compound  space group  system  method  remark  result
MgAs4O8  P-1, No. 2  -  r2SCAN+D3(BJ)  doubtful: it relaxed to a cell whose proportions differ from the given one's by over 8%  ΔH_f -1.41 eV per atom
NiO  I4/mmm, No. 139  two-up, one-down spin sequence  DFT-LDA  -  net magnetic moment μ 0.28 μB/atom
C18H4Cl4As4S4  P-1, No. 2  ε = +3% along [001], all other strain components zero  r2SCAN+D4  -  strain energy E_s 2.355 meV atom⁻¹; σ (uniaxial, tension positive) 1.478 GPa
LuPt5  P6/mmm, No. 191  -  GGA-PBEsol  -  cell volume per atom 17.5 A^3/atom